r2SCAN with HSE06 band edges run on zinc-blende CdS, Ag interstitial defect (Ag(i)), Δμi = 0 for all elements, relative to the elemental phases (remark: a lower state may be missing; not checked against measurements) finished: formation energy for EF in the middle of the band gap = 0.70 eV, equilibrium charge state for a mid-gap Fermi level = 1 e
rev-vdW-DF2 with HSE06 band edges run on ordered In0.5Al0.5P (P-4m2), Sr replacing In (Sr(In)), Δμi = 0 for all elements, relative to the elemental phases (remark: not checked against measurements) finished: formation energy for EF in the middle of the band gap = 0.23 eV, equilibrium charge state for a mid-gap Fermi level = -1 e